Simulation summary

With r2SCAN meta-GGA, we obtain for an O atom (bonded to 1 In and 2 Ga; 3.06 Å from the defect) at an O vacancy holding one H (charge +1; as H on metal; the missing O was bonded to 1 In and 2 Ga; nearest metals Ga at 1.8 Å, Ga at 2.0 Å, In at 2.5 Å, In at 3.2 Å and Zn at 3.2 Å) in amorphous InGaZnO<sub>4</sub> quenched at 270 K/ps (remark: not checked against measurements; a learned potential made the glass; includes a lasting rearrangement of the glass; without the cell's charged background, about 0.2 eV higher per unit of positive charge; with the core hole its sign may differ) a ΔE<sub>B</sub>(O 1s, initial state) with respect to the pristine-film O average of 0.13 eV and an O 1s binding energy shift without final-state effects, relative to the same atom in the absence of the defect of 0.37 eV.
Calculations on an O atom (bonded to 2 In, 1 Ga and 1 Zn; 2.87 Å from the defect) at an O vacancy (charge +2; the missing O was bonded to 2 In and 2 Zn; nearest metals Zn at 1.9 Å, In at 2.2 Å, In at 2.3 Å, Zn at 2.5 Å and In at 3.6 Å) in amorphous phase of In-Ga-Zn-O with 3:1:2 cation stoichiometry with r2SCAN meta-GGA (remark: not checked against measurements; a learned potential made the glass; without the cell's charged background, about 0.2 eV higher per unit of positive charge; with the core hole its sign may differ) yield a ΔE<sub>B</sub>(O 1s, initial state) with respect to the pristine-film O average of 0.51 eV and an O 1s binding energy shift without final-state effects, relative to the same atom in the absence of the defect of -0.11 eV.
With r2SCAN meta-GGA, we obtain for an O atom (of a hydroxyl; neighbours Ga at 1.86 Å (which has 4 O), Zn at 2.14 Å (5 O); H at 0.979 Å; 0.98 Å from the defect) at interstitial H (charge -1; as a hydroxyl; nearest metals Ga at 2.3 Å, Zn at 2.5 Å, Zn at 2.8 Å, Zn at 2.9 Å and Zn at 3.0 Å) in Ga-Zn-O in the amorphous phase (Ga:Zn at. ratio 1:1) (remark: not checked against measurements; a learned potential made the glass; metals trap two of the electrons, and in HSE06 such forms are almost never as stable as charge +1; includes a lasting rearrangement of the glass; without the cell's charged background, about 0.2 eV higher per unit of positive charge; with the core hole its sign may differ) a ΔE<sub>B</sub>(O 1s, initial state) with respect to the pristine-film O average of 0.32 eV and an O 1s binding energy shift without final-state effects, relative to the same atom in the absence of the defect of 0.39 eV.
With r2SCAN meta-GGA, we obtain for an O atom (bonded to 3 Ga; 2.84 Å from the defect) at an O vacancy holding one H (charge +1; as H on metal; the missing O was bonded to 1 In and 2 Ga; nearest metals Ga at 1.8 Å, In at 2.2 Å, Ga at 2.3 Å, Ga at 3.4 Å and Ga at 3.7 Å) in In-Ga-O in the amorphous phase (In:Ga at. ratio 1:5) (remark: not checked against measurements; a learned potential made the glass; without the cell's charged background, about 0.2 eV higher per unit of positive charge; with the core hole its sign may differ) a ΔE<sub>B</sub>(O 1s, initial state) with respect to the pristine-film O average of 0.52 eV and an O 1s binding energy shift without final-state effects, relative to the same atom in the absence of the defect of 0.10 eV.